crystal & symmetry & method & volume [Å³/atom] \\
\hline
strontium cobalt palladium oxide (Sr$_{2}$CoPdO$_{4}$) & No. 123 & r2SCAN+U & 17.3 \\
Mg2BPN4 & I-4 & r2SCAN & 9.1 \\
strontium ytterbium tantalum oxide (Sr$_{2}$YbTaO$_{6}$) & No. 14 & r2SCAN & 13.8 \\
copper platinum chromium sulfide (CuPt$_{3}$CrS$_{5}$) & No. 2 & r2SCAN+rVV10 & 17.6 \\
Cs$_{4}$NaPbNS$_{3}$ & No. 1 & HSE06 & 37.0 \\
ReTiPb2O6 & C2/m & r2SCAN & 12.5 \\
potassium osmium niobium oxide (K$_{3}$OsNb$_{2}$O$_{9}$) & No. 164 & r2SCAN & 12.4 \\
TaV3Ru4 & Im-3m & r2SCAN & 14.1 \\
manganese silicide (Mn$_{13}$Si$_{3}$) & No. 99 & r2SCAN & 12.5 \\
La2WO5 & P-1 & r2SCAN & 15.5 \\
Sr-Co-Pd compound SrCoPd & No. 11 & r2SCAN & 22.3 \\
Mg2MnSnO6 & R3 & r2SCAN+U+rVV10 & 10.2 \\